{"compound": "zinc-blende ZnSe", "space_group": "No. 216", "system": "at p = 1.5 GPa", "method": "PBEsol", "average electron effective mass [m_0]": 0.10, "measured": "ZnSe (F-43m) at ambient pressure: electron mass = 0.14 m_e (298 K)"}
{"compound": "K2HgO2", "space_group": "No. 139", "method": "GLLB-SC", "average electron effective mass [m_0]": 1.15}
{"compound": "zinc-blende CdS", "system": "at p = 4 GPa", "method": "r²SCAN", "average electron effective mass [m_0]": 0.16, "measured": "CdS (wurtzite, P63mc) at ambient pressure: electron mass = 0.208 m_e"}
{"compound": "chalcopyrite LiGaTe2", "space_group": "No. 122", "system": "at p = 1 GPa", "method": "PBEsol", "average electron effective mass [m_0]": 0.47}
{"compound": "ZnSiN2", "space_group": "No. 160", "system": "(0001) in-plane biaxial strain of +0.75%", "method": "PBE+D3(BJ)", "average electron effective mass [m_0]": 0.22}
{"compound": "antifluorite Rb2Se", "space_group": "Fm-3m", "system": "+1.2% biaxial strain in the (001) plane", "method": "r²SCAN", "average electron effective mass [m_0]": 0.33}
{"compound": "Tl2InGaSe4", "space_group": "No. 121", "method": "rev-vdW-DF2", "average electron effective mass [m_0]": 0.39}
{"compound": "C", "space_group": "Fd-3m", "system": "+1.6% uniaxial strain along [001], other dimensions held", "method": "GLLB-SC", "average electron effective mass [m_0]": 0.39, "measured": "unstrained C (diamond, Fd-3m): electron mass = 0.386 m_e (single crystal, conductivity, time-resolved cyclotron resonance)"}
{"compound": "YAlN2", "space_group": "No. 129", "method": "r²SCAN", "remark": "doubtful", "average electron effective mass [m_0]": 0.28}
{"compound": "LiBGeS4", "space_group": "I-4", "method": "r2SCAN+D3(BJ)", "average electron effective mass [m_0]": 1.07}
{"compound": "YScGaN3", "space_group": "No. 156", "method": "PBEsol", "average electron effective mass [m_0]": 0.35}
{"compound": "HfSnC2", "space_group": "No. 115", "method": "AM05", "average electron effective mass [m_0]": 0.30}
{"compound": "wurtzite AlN", "space_group": "P63mc", "system": "-1% biaxial strain in the (0001) plane", "method": "r2SCAN+rVV10", "average electron effective mass [m_0]": 0.31}
{"compound": "zinc-blende GaAs", "system": "+0.75% shear deformation between [110] and [001]", "method": "PBE+D3", "remark": "doubtful: the gap is so narrow that the bands may be inverted", "average electron effective mass [m_0]": 0.02, "measured": "unstrained GaAs (zinc blende, F-43m): electron mass = 0.067 m_e (0 K)"}
{"compound": "rock-salt PbSe", "system": "(001) in-plane biaxial strain of +2.25%, no out-of-plane cell relaxation", "method": "PBEsol", "average electron effective mass [m_0]": 0.12, "measured": "unstrained PbSe (NaCl type, Fm-3m): electron mass = 0.3 m_e (300 K, density-of-states)"}
{"compound": "3C-SiC", "system": "-2% [110] uniaxial strain", "method": "PBEsol", "average electron effective mass [m_0]": 0.29, "measured": "unstrained SiC (zincblende, F-43m): electron mass = 0.31 m_e"}
{"compound": "ZrCoP", "space_group": "No. 216", "method": "r²SCAN", "average electron effective mass [m_0]": 2.54}
{"compound": "Al3InSb4", "space_group": "No. 215", "method": "LDA", "remark": "doubtful", "average electron effective mass [m_0]": 0.12}
{"compound": "zinc-blende SiGe", "space_group": "F-43m", "system": "-0.5% biaxial strain in the (001) plane", "method": "WC", "average electron effective mass [m_0]": 0.26}
{"compound": "zincite (ZnO)", "method": "LDA", "average electron effective mass [m_0]": 0.17, "measured": "electron mass = 0.27 m_e (hexagonal, 300 K)"}
{"compound": "CaMg2Bi2", "space_group": "No. 164", "system": "at p = 2 GPa", "method": "LDA", "average electron effective mass [m_0]": 0.28}
{"compound": "LiScS2", "space_group": "R-3m", "method": "MS2", "average electron effective mass [m_0]": 0.56}
{"compound": "GaAl2N3", "space_group": "No. 139", "system": "(100) in-plane biaxial strain of -2.25%", "method": "LDA", "remark": "doubtful", "average electron effective mass [m_0]": 0.36}
{"compound": "cubic BaF2", "space_group": "No. 225", "method": "GLLB-SC", "average electron effective mass [m_0]": 0.52}
{"compound": "rutile SnO2", "space_group": "No. 136", "system": "(001) in-plane biaxial strain of +2.25%, no out-of-plane cell relaxation", "method": "PBEsol", "average electron effective mass [m_0]": 0.16, "measured": "unstrained SnO2 (P42/mnm): electron mass = 0.3 m_e (density-of-states)"}
{"compound": "CuAu-ordered GaAlN2", "space_group": "No. 115", "system": "(001) in-plane biaxial strain of +0.8%", "method": "LAK", "average electron effective mass [m_0]": 0.27}
{"compound": "cubic BP", "system": "(111) in-plane biaxial strain of -3%", "method": "WC", "average electron effective mass [m_0]": 0.34, "measured": "unstrained BP (zincblende, F-43m): electron mass = 0.67 m_e (300 K)"}
{"compound": "defect chalcopyrite HgGa2Te4", "method": "PBEsol", "average electron effective mass [m_0]": 0.08}
{"compound": "sphalerite ZnTe", "system": "(110) in-plane biaxial strain of -0.5%", "method": "PBEsol", "average electron effective mass [m_0]": 0.09, "measured": "unstrained ZnTe (cubic (Td), F-43m): electron mass = 0.12 m_e (single crystal)"}
{"compound": "NaNCO", "space_group": "No. 160", "system": "(0001) in-plane biaxial strain of -1%", "method": "optB88-vdW", "average electron effective mass [m_0]": 0.64}
{"compound": "α-AlH3", "system": "at p = 5 GPa", "method": "revPBE+D3(BJ)", "average electron effective mass [m_0]": 0.35}
{"compound": "Na7LiSe4", "space_group": "P-43m", "method": "PBEsol", "average electron effective mass [m_0]": 0.23}